DFT results

r²SCAN on HSE06 geometries gives the boron–gold complex (BSi–AuSi) in Si (silicon) (charge +1, spin 1/2, about C3v symmetry, nucleus: Si with 4 Si at 2.35 to 2.36 Å, 5.74 Å from the atom with the most spin, mean of 3 alike) (remark: sensitive to the k-mesh) a Voronoi spin population of the atom of 0.012 electrons.

DD-PBE0 on HSE06 geometries gives the oxygen–aluminum complex (O(i)–Al(Si)) in 4H-silicon carbide (space group P63mc, No. 186) (4H polytype, charge 0, spin 1/2, on the quasi-cubic site of Si, about Cs symmetry, nucleus: Si with 4 C at 1.82 to 1.88 Å, 1.82 Å from the atom with the most spin, mean of 2 alike) a Voronoi spin population of the atom of 0.007 electrons.

r²SCAN on HSE06 geometries predicts that N on O's site next to interstitial Cu in alpha-quartz SiO2 (space group P3221) (charge -1, spin 1/2, about C1 symmetry, nucleus: Cu with 1 N at 1.90 Å, 1 Si at 2.31 Å and 1 O at 2.36 Å, part of the defect and with the most spin) (remark: this charge is never the stable one) has a Voronoi spin population of the atom of 0.307 electrons.

DD-PBE0 on HSE06 geometries predicts that the tantalum interstitial (Ta(i)) in β-silicon nitride (space group P63/m, No. 176) (charge -2, spin 1/2, about C1 symmetry, nucleus: Si with 4 N at 1.71 to 1.75 Å, 3.46 Å from the atom with the most spin, mean of 2 alike) (remark: a lower, rearranged state exists) has a Voronoi spin population of the atom of 0.003 electrons.

DD-PBE0 on HSE06 geometries predicts that the carbon–carbon complex (CO–CO) in monoclinic hafnia (charge +1, spin 1/2, on the O site with 3 Hf at a mean 2.08 Å and the O site with 3 Hf at a mean 2.08 Å, about C1 symmetry, nucleus: Hf with 5 O at 2.08 to 2.18 Å and 2 C at 2.22 to 2.29 Å, 2.29 Å from the atom with the most spin) has a Voronoi spin population of the atom of 0.167 electrons.